{"compound": "K₂Ca₆Si₄O₁₅", "space_group": "P2/c", "method": "a search for hops corrected in HSE06 (with a learned potential, which alone relaxed some or all structures)", "remark": "here with no correction for the supercell's size", "HSE06-calculated migration energy Em for 3D diffusion of H_i [eV]": 1.708}
{"compound": "Pb₃₁RuSe₃₂", "space_group": "Fmm2", "method": "r2SCAN+rVV10", "bulk elastic modulus [GPa]": 52}
{"compound": "Ba₃Sb₂O₈", "space_group": "R3̄m", "method": "DFT-r2SCAN", "enthalpy of formation [eV/atom]": -2.33}
{"compound": "Hg₂₇PS₂₆", "space_group": "F4̄3m", "method": "HSEsol", "mean atomic volume [Å^3/atom]": 25.0}